Simulation summary

compound & symmetry & method & result \\
\hline
LiTl$_3$Te$_2$ (lithium thallium telluride) & Ibam & r2SCAN+rVV10 & energy above hull 68 meV/atom; cohesive energy 2.76 eV/atom; density 7.64 g/cm³; formation energy with spin-orbit coupling -0.434 eV/atom \\
Sr$_2$VN$_3$ (strontium vanadium nitride) & Cmcm & r²SCAN & quadrupole coupling size (V) 6.65 MHz; highest NQR line (V) 1.39 MHz \\